## Bi-substituted anatase TiO2 with 2 Bi on the Ti sublattice and 1 vacancy on the O sublattice per 12 f.u., lowest arrangement found, stress-free, space group P1
PBEsol results
remark: not checked against measurements; the anatase cell is partly reconstructed
minimum Γ-point optical phonon wavenumber (35-atom cell, without LO/TO splitting): 61 cm-1
frequency of the highest zone-center optical mode (35 atoms per cell, no LO/TO splitting): 859 cm-1

## InGaZnO4 [No. 10], complex of a Sn atom occupying a Ga lattice site and a Zn-on-Ga antisite defect (Sn_Ga–Zn_Ga), with its cations ordered, in its lowest form at each charge
HSEsol results
remark: not checked against measurements
relaxation volume in charge state 0: 9.6 Å3
strain derivative of the formation energy in charge state 0 under tensile biaxial strain in the (001) plane: -78 meV/%
strain derivative of the defect formation energy under uniaxial tension along [100], charge state 0: -14 meV/%

## the gas-phase reaction TePh2 → TePh + Ph
ωB97M(2)//PBE0-D3(BJ) results
remark: not checked against measurements
ΔH_diss(298 K) of the bond: 274.5 kJ/mol

## m-Hf0.5Zr0.5O2 (space group P21/c) with substitutional Gd at 6.25% and Ga at 6.25% of cation sites plus charge-compensating vacancies at 3.12% of O sites, stress-free, one quasi-random Hf14Zr14Gd2Ga2O62 cell
HSE06 results
orientationally averaged static dielectric constant, clamped cell: 18.4
lowest principal static dielectric constant at constant strain: 15.8
middle principal static relative permittivity at fixed strain: 19.1
largest principal static relative permittivity ε^S: 20.2

## TiO2 glass, reaction Ti-O + H2O → Ti-OH + H-O of one molecule with one Ti-O bond, at the bond with the lowest transition state found
PBE0-D3(BJ) on r2SCAN+rVV10 geometries results
remark: barely checked against measurements; a learned potential made the glass; probably about 0.2 eV too low, to judge by coupled cluster on molecules; the search is unsure in glasses with a metal; the attacked bond doesn't fully break
activation energy E_a from the lowest-energy pre-reaction state at the bond: 0.51 eV

## (0001) face of beta-Si3N4 carrying 6.0 NH2 and 6.0 NH groups per square nanometer, etch step (*N)2(*NH)Ge(NH2) + HF(g) → (*N)2(*NH)GeF + NH3(g) (HF replacing NH2; Ge in place of the reacting Si atom), 1.50 nm² cell
HSE06-D3(BJ)//r2SCAN+rVV10 results
remark: not checked against measurements
E_ads = E(surface + reactant) − E(surface) − E(reactant): -0.74 eV
reaction energy from separated reactants to separated products: -0.53 eV
adsorbed product complex energy with respect to the isolated reactants: -0.86 eV
energy required to desorb the volatile reaction product: 0.32 eV

## CrB-type YSi [No. 63]
r2SCAN results
remark: not checked against measurements
Y s contribution to the projected density of states at the Fermi level: 2 %
Y p contribution to the projected density of states at the Fermi level: 3 %
PDOS_Y-d(E_F)/ΣPDOS(E_F): 77 %
Si s contribution to the projected density of states at the Fermi level: 1 %
Si p contribution to the projected density of states at the Fermi level: 16 %
PDOS_Si-d(E_F)/ΣPDOS(E_F): 2 %

## methylated a-SiO2 slab modeling SiOCH, bearing 2.8 Si-CH3 groups and 1.4 OH groups per nm², reaction O-H* + SnCl4 → O-SnCl3* + HCl, 1.45 nm² cell
HSE06-D3(BJ)//r2SCAN+rVV10 results
remark: r2SCAN+rVV10 missed its lab check on barriers; one patch of a glass that a learned potential made; the slab may have a lower form
activation barrier relative to the adsorbed state: 0.84 eV
apparent barrier (transition state vs. separated reactants): 0.17 eV

## InP (F-43m) with Si replacing 1.56% of the P atoms (3.1×10²⁰ cm⁻³), periodic array of neutral dopants, at the undoped r2SCAN+rVV10 lattice, no spin-orbit coupling
LAK on r2SCAN geometries results
remark: not checked against measurements
number of delocalised holes introduced per dopant: 1

## Gd-doped tetragonal (P42/nmc) Hf0.5Zr0.5O2 with Gd on 6.25% of cation sites and compensating vacancies on 1.56% of O sites, stress-free, one quasi-random Hf15Zr15Gd2O63 cell
HSE06 on r2SCAN+rVV10 geometries results
remark: not checked against measurements; 4f levels left out
calculated energy gap (counting any defect levels): 5.75 eV

## reaction Mo(NH)* → Mo* + NH* on Mo/N-terminated β-Mo2N(001)
optB88-vdW//rev-vdW-DF2 results
remark: the same calculation in rev-vdW-DF2 missed its lab check; the program warned about an electronic state; the saddle has no imaginary mode on a rigid slab; the barrier may be too low, as DFT didn't follow the whole path
activation barrier relative to the adsorbed reactant: 0.88 eV

## gaseous SiCl3(OMe)⁻, doublet, anion of: trichloro(methoxy)silane
ωB97X-D3(BJ) results
ZPE: 1.276 eV

## amorphous In-Ga-Zn oxide (In:Ga:Zn = 2:1:3), Zn atom (bonded to 4 O; 3.45 Å from the defect) at an O vacancy holding one H (charge -1; as H on metal; the missing O was bonded to 2 In and 1 Zn; nearest metals Zn at 1.8 Å, In at 2.1 Å, In at 2.3 Å, In at 3.3 Å and In at 3.4 Å)
r2SCAN results
remark: not checked against measurements; a learned potential made the glass; metals trap two of the electrons, and in HSE06 such forms are almost never as stable as charge +1; includes a lasting rearrangement of the glass; without the cell's charged background, about 0.2 eV higher per unit of positive charge; with the core hole its sign may differ
initial-state Zn 1s core-level binding energy shift relative to the Zn average in the defect-free film: 0.22 eV
ΔE_B(Zn 1s, initial state) with respect to the same site in the defect-free cell: 0.09 eV

## gaseous cyclo[CH2CHCHCH2CHCHCHCH], 10 Pa in 100 Pa of N2
unimolecular rate theory on r2SCAN-D4//PBE0-D3(BJ) results
remark: the same calculation in ωB97M-V missed its lab check on main-group rates; faster routes may be missing
decadic logarithm of the maximum total rate coefficient for single-step unimolecular decomposition in s⁻¹ at 100 °C: -21.5
decadic logarithm of the maximum total rate coefficient for single-step unimolecular decomposition in s⁻¹ at 200 °C: -13.4
decadic logarithm of the maximum total rate coefficient for single-step unimolecular decomposition in s⁻¹ at 300 °C: -8.1
decadic logarithm of the maximum total rate coefficient for single-step unimolecular decomposition in s⁻¹ at 400 °C: -4.3
temperature where the upper bound to the summed rate of one-step unimolecular decomposition pathways equals 0.01 s⁻¹: 480 °C

## AlAs [No. 216], indium on an aluminum site at an antiphase domain boundary lying on (110), after sliding sideways from the ideal structure, charge 0
r2SCAN results
distance between indium and its closest atom, for In on the site nearest the fault plane: 2.595 Å
In nearest-neighbour distance far from the fault plane: 2.6 Å
relaxation volume far from the fault: 9.7 Å3

## TiN (100), bare, reaction [C4H9O3P]H* + RuCp2 → [C4H9O3P]Ru(C5H5)* + CpH (RuCp2 = bis(cyclopentadienyl)ruthenium) at a full inhibitor layer of butylphosphonic acid (bound by BuPO3H2 → PC4H10O3* + ½ H2; 5.6 per nm²), 1.78 nm² cell
rev-vdW-DF2//r2SCAN+rVV10 results
remark: not checked against measurements; from a constrained structure, not a true saddle; its electronic state is in doubt
activation barrier relative to the adsorbed state: 9.24 eV

## reaction W((CH3)3CN)* → W(CH3C(CH2)(CH3)N)* + H* on Si-terminated tetragonal WSi2(112)
harmonic transition-state theory on RPBE//rev-vdW-DF2 results
log₁₀ of the forward rate constant k_f (s⁻¹) at 200 °C: -10.5
log₁₀ of the forward rate constant k_f (s⁻¹) at 300 °C: -6.6
log₁₀ of the forward rate constant k_f (s⁻¹) at 400 °C: -3.8
log₁₀(k_−1/s⁻¹), reverse step, per site with θ = 1 for each reacting adsorbate, T = 300 °C: -4.1

## β-ZrF4(100) with one additional formula unit of ZrF4, ligand transfer F* + Hacac → acac* + HF, which hands acac to the added Zr atom (originally bonded to 6 F), 1.54 nm² cell
r2SCAN+rVV10 results
remark: the saddle may be that of another motion
zero-point energy correction to the activation barrier, relative to the adsorbed state: -0.08 eV
difference in zero-point vibrational energy between the transition state and the separated reactants: -0.04 eV

## amorphous In-Ga-Zn oxide (In:Ga:Zn = 2:1:1), O atom (bonded to 3 In and 1 Zn; 2.94 Å from the defect) at an O vacancy holding one H (charge -1; as H on metal; the missing O was bonded to 3 In and 1 Zn; nearest metals In at 2.0 Å, In at 2.1 Å, Zn at 2.3 Å, In at 2.5 Å and Zn at 3.3 Å)
r2SCAN results
remark: such values missed their lab check; a learned potential made the glass; it may ionize in a larger cell; metals trap two of the electrons, and in HSE06 such forms are almost never as stable as charge +1; includes a lasting rearrangement of the glass
¹⁷O quadrupolar coupling constant C_Q: -2.17 MHz
electric field gradient asymmetry parameter: 0.77

## gaseous MoOCl3
ωB97M-V//ωB97X-D3(BJ) results
multiplicity of the electronic ground state: 2

## OH-terminated amorphous Al2O3 (7.2 OH nm⁻²), bis(tert-butylimido)bis(dimethylamido)molybdenum adsorbed on a full inhibitor layer of aniline (bound by aniline + OH* → C6H6N* + H2O; 4.5 per nm²), 1.11 nm² cell, gas at 10 Pa
transition-state theory on r2SCAN+rVV10 results
remark: not checked against measurements; crowded by its periodic images; one patch of a glass that a learned potential made; the slab has a lower form; with estimated vibrations
log10(θ) at adsorption-desorption equilibrium for the intact molecule, 250 °C, reactions ignored: -8.9

## TaSi2 [P6222], antisite disorder, long-range order parameter 0.50, where 1 is ordered and 0 random
PBEsol results
remark: the lattice partly rebuilt itself on relaxing; a cell changed shape, which a film might not allow
density: 8.70 g/cm3
ΔV/V_0 vs. the defect-free crystal with equal site count (uncertainty ≥ 0.5 percentage points): 5.3 %

## OH-terminated amorphous HfO2 (6.7 OH nm⁻²), reaction Hf(NMe2)4 → HfC8H24N4(H)* (in which the surface's O-H bond parts, with what it took from the surface in brackets; Hf(NMe2)4 = tetrakis(dimethylamido)hafnium) at a full inhibitor layer of trimethoxy(phenyl)silane (bound by SiPh(OMe)3 + H* → SiC8H11O2* + CH4O; 2.5 per nm²), less one molecule per cell,, 1.19 nm² cell, gas at 10 Pa
transition-state theory on optB88-vdW//r2SCAN+rVV10 results
remark: not checked against measurements; one patch of a glass that a learned potential made; the reference layer relaxed to a lower form; with estimated vibrations
log k (base 10, k in s⁻¹) for the surface reaction from the adsorbed state at 250 °C: 5.4

## reaction CpH* → (Cp)* + H* on N-terminated ε-TaN(10-11)
optB88-vdW//rev-vdW-DF2 results
remark: the same calculation in rev-vdW-DF2 missed its lab check
activation barrier relative to the adsorbed reactant: 1.30 eV
transition-state level on the energy profile, with the gas-phase reactant as zero: -1.33 eV

## aqueous species CrF4²⁻, square planar, quintet
B3LYP-D4/C-PCM with no outer waters results
zero-point vibrational energy: 15.5 kJ/mol
harmonic wavenumber of the symmetric Cr–ligand stretch: 421 cm-1
CN(Cr): 4

## intermediate in the aqueous cleavage of the Si-C bond of Si(OH)3-CH2SiH3 (a cluster model of SiC or SiCO) by water, 3 further explicit waters, in pure water, associative path; at this point: adduct
B3LYP-D4/C-PCM results
d(Si–C) for the bond to the leaving group: 1.894 Å

## bixbyite In2O3 [No. 206], Tc atom occupying an In lattice site (Tc_In), in its lowest form at each charge
DD-r2SCAN results
remark: the supercell may bias an open shell's anisotropy; not checked against measurements
lowest (most negative or least positive) strain derivative of the formation energy among defect orientations, (001) biaxial tension, charge state +2, Fermi level at the valence band maximum: 34 meV/%
max. slope of formation energy vs. (001) biaxial tensile strain across orientational variants of the defect, q = +2, E_F = VBM: 50 meV/%
strain derivative of the defect formation energy for uniaxial stress along [110] (tensile strain positive), charge state +2, E_F at the VBM, minimum over defect orientations: 10 meV/%
strain coefficient of the formation energy (tension positive) for uniaxial loading along [110] with free lateral relaxation, most positive over orientations, charge +2, Fermi level at E_V: 17 meV/%

## a-InGaO (In:Ga = 1:2), In atom (bonded to 6 O; 2.72 Å from the defect) at interstitial H (charge -1; as a hydroxyl; nearest metals Ga at 2.5 Å, In at 2.6 Å, Ga at 2.7 Å, In at 2.7 Å and In at 3.5 Å)
LAK on r2SCAN geometries results
remark: such values missed their lab check, which had only other elements; a learned potential made the glass; metals trap two of the electrons, and in HSE06 such forms are almost never as stable as charge +1; includes a lasting rearrangement of the glass
¹¹⁵In quadrupole coupling C_Q (eQV_zz/h): -172 MHz

## BH on Cl/Mo(110) at an Cl precoverage of 8.9 atoms/nm², 1.12 nm² cell
r2SCAN+rVV10//rev-vdW-DF2 results
remark: the same calculation in rev-vdW-DF2 missed its lab check on clean surfaces
formation energy (reference species: BH3(g), H2(g)): -1.13 eV
adsorption energy penalty vs. the clean surface (positive = weaker binding): 0.67 eV

## H3PO4-promoted Si–O bond cleavage by water in the aluminum silicate cluster Si(OH)3-OAl(OH)2(H2O) in aqueous solution, 3 further explicit waters, etchant at 1 mol/L, associative path
ωB97M-V/SMD//B3LYP-D4 results
remark: this method missed its lab check; includes the metal's uptake of water; the metal may hold too few waters; forms with a further bridge, which can be much lower, were left out
electronic energy of the pre-reaction complex with respect to the separated reactants: -97.6 kJ/mol
electronic energy of TS1 (Si–O bond formation) relative to the isolated reactants: -37.0 kJ/mol
electronic energy of adduct IM1 with respect to the separated reactants: -40.6 kJ/mol
electronic energy of the second saddle point (H transfer) relative to the separated-reactant asymptote: -31.0 kJ/mol
electronic energy of the second intermediate (adduct) relative to the isolated reactants: -38.0 kJ/mol
TS3 electronic energy (H transfer, vs. free reactants): -23.8 kJ/mol

## rock-salt LaSe [Fm-3m], r2SCAN structure
r2SCAN + Boltzmann transport with a constant mean free path results
remark: this method missed its lab check; without dispersion, so weakly bound layers or chains may lie too far apart
ordinary low-field Hall coefficient R_H at 295 K (negative for electrons): -2.87 ×10⁻¹⁰ m³/C

## Si, complex of Sn at a substitutional site and a single vacancy (Sn_Si–V_Si), net spin 2 μB at charge 0 and 1 μB at charge -1
HSE06 results
remark: it has rearranged away from the named sites; the spin is unsure
configuration-coordinate difference ΔQ between the q = 0 and q = -1 equilibrium geometries: 0.81 amu^½ Å
largest shift in atomic position between the relaxed 0 and -1 charge states: 0.05 Å